Calculated properties

Calculations on one fluorine atom captured by a single vacancy in W [Pm-3n] (the lowest of the inequivalent W sites, vacancies in equilibrium, under 1 bar of F2, if no compound forms) with DFT (r2SCAN) (remark: not checked against measurements) yield a log₁₀ solubility of F (F/host atomic ratio) at 100 °C of -36.7, a log₁₀ solubility of F (F/host atomic ratio) at 400 °C of -21.9 and a log₁₀ solubility of F (F/host atomic ratio) at 800 °C of -15.0.